Task: estimate the r2SCAN+rVV10 result for the reaction Si-CH3 + HCl → Si-Cl + CH4 of one molecule with one Si-CH3 bond in amorphous carbon-doped silicon oxide (SiCOH) with a methyl/Si molar ratio of unity (represented by Si22C22O33H66) (prior to the molecule's approach to one 1.84 Å bond taken as typical, where the attacked silicon bonds to 3 O and 1 C and the departing carbon to 3 H and 1 Si, making angles of 111°, 111° and 111° with the bond) (remark: the glass is a bond-switching model).
Answer: partial charge of the attacked silicon from Bader analysis 3.15 e and net atomic charge of the leaving C from Bader analysis -0.72 e

Q: What does DFT (r2SCAN) give for an O atom (bonded to 2 In and 1 Ga; 2.99 Å from the defect) at an O vacancy holding one H (charge +1; as H on metal; the missing O was bonded to 1 Ga and 2 Zn; nearest metals Ga at 1.6 Å, Zn at 2.0 Å, Zn at 2.1 Å, Zn at 3.4 Å and Ga at 3.6 Å) in amorphous InGaZnO4 of low density (5.24 g/cm³) (remark: not checked against measurements; a learned potential made the glass; without the cell's charged background, about 0.2 eV higher per unit of positive charge; with the core hole its sign may differ)?
A: The initial-state O 1s core-level binding energy shift relative to the O average in the defect-free film is -0.21 eV and the initial-state ΔBE(O 1s) vs. the same atom without the defect is 0.23 eV.

Q: What does DFT (r2SCAN) give for an iron interstitial defect (Fe_{i}) in 4H-SiC (remark: this charge state isn't settled)?
A: The dNN(Fe–C) at q = +1 is 2.07 Å.

Q: What does rev-vdW-DF2//r2SCAN+rVV10 give for the reaction O-H* + Ru(acac)2(CO)2 → O-Ru(acac)(CO)2* + Hacac (Ru(acac)2(CO)2 = bis(acetylacetonato)dicarbonylruthenium) at a full inhibitor layer of (dimethylamino)trimethylsilane (bound by SiMe3(NMe2) + H* → SiC3H9* + C2H7N; 0.7 per nm²) on methylated a-SiO2 (SiOCH model) with 2.8 Si-CH3 and 1.4 OH per nm² (1.45 nm² surface unit cell) (remark: not checked against measurements; from a constrained structure, not a true saddle; one patch of a glass that a learned potential made; the slab may have a lower form; the top may be a constrained point on the way into the layer)?
A: The ETS relative to the separated reactants is 1.35 eV and the change in transition-state energy due to the inhibitor (inhibited − uninhibited, most favorable site on each) is 0.97 eV.

Q: What does r2SCAN+rVV10 give for MgCp2 adsorbed on fluorinated β-Ga2O3(010), with 2.9 terminal F and 8.7 bridging F per nm² (adsorbed without dissociation, 0.73/nm²) (remark: partly dissociated, with a bond stretched by over 18%; the surface is metastable, as it has a lower form; a bond of the surface opens)?
A: The total Bader charge summed over the adsorbate atoms, net of nuclear charge is 1.02 e and the VL shift upon adsorption is -1.17 eV.

Q: What does PBEsol + Landauer transport give for the C40 NbSi2(0001) homojunction at an interfacial Cl coverage of 6.7 atoms nm⁻² (bottom layer named first, in-plane close-packed directions parallel) (remark: the same calculation in r2SCAN missed its lab check on sharp joins of pure metals; an idealized interface)?
A: The areal resistance is 8.03 fΩ m², the mean electron reflection probability is 74.1 % and the area-normalized Landauer conductance is 0.09232 ×10¹⁵ S/m².

Task: estimate the scalar-relativistic ωB97M-V result for an isolated neutral Mg–Ga atom pair (classical trajectories on the repulsive branch of the lowest potential curve found, at the stated c.m. energy) (remark: not checked against measurements).
Answer: transport cross section at 100 eV 2.96 Å², transport cross section at 300 eV 1.74 Å², transport cross section at 1000 eV 0.843 Å² and transport cross section at 3000 eV 0.386 Å²

Task: estimate the ωB97X-D3(BJ) result for gaseous PBr3⁺ (doublet, cation of: phosphorus tribromide).
Answer: ZPE correction 0.116 eV

Q: What does PBEsol ΔSCF on r2SCAN+rVV10 geometries give for an N atom (bonded to H and 2 Si, and to Hf of the surface) of intact adsorbed SiMe3(NHSiMe3) on clean monoclinic HfO2(-111) slab (adsorbed at an areal density of 0.76/nm²) (remark: its lab check passed, but had no case like this; at best metastable, as a reacted form is lower)?
A: The N 1s binding energy (referenced to the vacuum level of the adsorbate-free surface, calibrated to one measured line) is 403.76 eV.

Q: What does DFT (r2SCAN) give for an O atom (bonded to 2 In and 1 Zn; to 2 In and 2 Zn without the defect; 3.51 Å from the defect) at interstitial H (charge -1; as a hydroxyl; nearest metals In at 2.6 Å, In at 2.7 Å, In at 2.7 Å, Zn at 2.8 Å and Ga at 2.9 Å) in amorphous indium gallium zinc oxide with an atomic ratio of In:Ga:Zn = 5:1:6 (remark: such values missed their lab check; a learned potential made the glass; metals trap two of the electrons, and in HSE06 such forms are almost never as stable as charge +1; includes a lasting rearrangement of the glass)?
A: The ¹⁷O quadrupolar coupling constant C_Q is 3.96 MHz and the asymmetry parameter of the nuclear quadrupole interaction is 0.53.

Task: estimate the r2SCAN-D4//ωB97X-D3(BJ) result for the gas-phase dissociative ionization e⁻ + AlMe(NCO) → AlMe⁺ + NCO + 2 e⁻ (remark: not checked against measurements).
Answer: 0 K thermochemical threshold energy 11.55 eV

Task: estimate the DFT (r2SCAN) result for an In atom (neighbours O at 2.09, 2.14, 2.17, 2.18, 2.29 and 2.29 Å; nearest metal Ga at 3.10 Å; 4.94 Å from the defect) at an O vacancy (charge +1; the missing O was bonded to 1 In, 1 Ga and 1 Zn; nearest metals Ga at 1.9 Å, Zn at 2.1 Å, Zn at 2.6 Å, In at 3.0 Å and Ga at 3.7 Å) in amorphous In-Ga-Zn oxide (In:Ga:Zn = 2:1:2) (remark: a learned potential made the glass; this form is never the stable one in HSE06).
Answer: s contribution to the local spin moment in the PAW sphere 0.003 electrons, p-orbital spin population in the atom's PAW sphere 0.002 electrons and d spin density integrated over the atom's PAW sphere 0.001 electrons

Q: What does PBE0-D3(BJ) give for gaseous YPh3?
A: The Y-C bond distance, center to ligand is 2.309 Å, the intrinsic atomic orbital (IAO) charge of the central Y atom is 1.22 e and the q(Y) of the central atom from Bader analysis is 2.03 e.

Task: estimate the r2SCAN+rVV10 result for one Pd atom on free-standing pristine monolayer 1H-WSe2 (at the transition state for passing through).
Answer: normal distance to the central plane of the 2D layer 0.81 Å, atoms-in-molecules (AIM) charge on Pd -0.19 e, Hirshfeld spin population of Pd, N↑ − N↓ 0.04 Bohr magnetons, N↑ − N↓ 0 Bohr magnetons, distance of closest approach between Pd and Se atoms 2.35 Å and distance of closest approach between Pd and W atoms 2.50 Å

Task: estimate the RPBE//r2SCAN+rVV10 result for the removal of one surface atom as SiBr2(g) on Br-adsorbed Si(100) (θ = 10.2 Br/nm², clean starting surface: p(2×2), buckled dimers) (surface unit cell of 1.18 nm²) (remark: not checked against measurements; a rebuilt layer, which a real surface needn't reach; an upper bound).
Answer: energy cost of removal at the easiest site found, with any ligands abstracted from the surface 0.47 eV

Task: estimate the DFT (r2SCAN) result for the Σ5 (310)[001] symmetric tilt coincidence-site-lattice boundary in CsCl-type NiAl with Cl occupying the Ni site (Ni-site substitution at the loosest site, GB area per solute 0.78 nm²) (remark: not checked against measurements; the solute relaxes over 1 Å off that site).
Answer: energy of the segregated solute minus that of the solute on a substitutional site in bulk NiAl -1.67 eV

Task: estimate the CCSD(T)//ωB97X-D3(BJ) result for the gas-phase dissociative ionization e⁻ + SeH(SiMe3) → SeH + SiMe3⁺ + 2 e⁻ (remark: not checked against measurements).
Answer: 0 K thermochemical threshold energy 9.77 eV

Q: What does transition-state theory on r2SCAN+rVV10 give for the reaction W(CO)6 → WC6O6* (in which the surface's Si-N bond parts) on amorphous Si3N4 with surface densities of 4.3 NH2 and 4.3 NH per nm² (at a gas pressure of 10 Pa, in a 1.16 nm² simulation cell) (remark: this method missed its lab check on sticking probabilities; its edge-sharing tetrahedra may be unusually reactive; one patch of a glass that a learned potential made; the slab has a lower form)?
A: The log10(A / s⁻¹) for the reaction from the adsorbed state at 250 °C is 11.3 and the log10[k(250 °C)/s⁻¹] for the adsorbed precursor state reacting is -0.2.

Task: estimate the ωB97M-V//ωB97X-D3(BJ) result for gaseous Fe(CO)2 (name: dicarbonyliron) (remark: not checked against measurements).
Answer: IE_v 6.58 eV

Task: estimate the r2SCAN+rVV10//rev-vdW-DF2 result for H atom transfer from adsorbed CH2NCH2 to the Si-terminated (112) surface of tetragonal WSi2, leaving CH2NCH* (remark: the same calculation in rev-vdW-DF2 missed its lab check).
Answer: Ea from the adsorbed reactant 1.20 eV

Task: estimate the ωB97M(2)//PBE0-D3(BJ) result for the gas-phase reaction GaI3 + HF → GaFI2 + HI.
Answer: enthalpy of reaction at 298 K 46.4 kJ mol⁻¹

Task: estimate the r2SCAN ΔSCF on r2SCAN+rVV10 geometries result for a Cl atom (in Cl3Hf; bonded to Hf; Cl-Hf 2.42 Å) of the adsorbed product of the step O-H* + HfCl4 → O-HfCl3* + HCl on amorphous Al2O3 with 7.2 OH groups/nm² (adsorbed at an areal density of 0.90/nm²) (remark: its lab check passed, but had no case like this; one small patch, and a learned potential made the glass; the surface is metastable, as it has a lower form; the product may have lower forms).
Answer: Cl 2p3/2 binding energy (referenced to the vacuum level of the adsorbate-free surface, calibrated to one measured line) 203.68 eV

Task: estimate the LC-ωPBE-D3(BJ)/SMD//B3LYP-D4 result for aqueous-phase scission of the boron–oxygen bond in B(OH)2-OB(OH)2 (a molecular model for B2O3) by the F⁻ ion (associative pathway, 3 additional explicit waters, etchant concentration 1 mol/L) (remark: this method missed its lab check).
Answer: ΔGRC relative to isolated reactants (T = 25 °C) 17.7 kJ mol⁻¹, Gibbs energy of activation Δ‡G for TS1 measured from the isolated reactants (formation of the B-F bond, 25 °C) 38.2 kJ mol⁻¹, free energy of the adduct intermediate relative to the isolated reactants at 25 °C 11.2 kJ mol⁻¹, G(TS2) − G(separated reactants) for the B–O bond-breaking step at 25 °C 77.6 kJ mol⁻¹ and relative Gibbs energy of the post-reaction complex (25 °C, separated reactants as zero) 9.5 kJ mol⁻¹

Task: estimate the transition-state theory on r2SCAN+rVV10 result for phenylphosphonic acid adsorbed on pristine (100) surface of TiN (1.16 nm² surface unit cell) (remark: not checked against measurements).
Answer: Arrhenius activation energy for molecular desorption (250 °C) 2.18 eV, log10 A (s⁻¹), molecular desorption, 250 °C 20.3, log10[k_des,mol (s⁻¹)] at 150 °C -5.7, log10[k_des,mol (s⁻¹)] at 250 °C -0.7, log10[k_des,mol (s⁻¹)] at 350 °C 2.6 and log10[k_des,mol (s⁻¹)] at 450 °C 5.0